First-principles data

IrNbTaHf (F4̄3m, #216) by DFT-LDA => ΔE_f -0.45 eV atom⁻¹
Ba2CoAl (R3m) by PBEsol+SOC => electronic density of states near the Fermi level (within about 0.2 eV) 1.150 states/eV per atom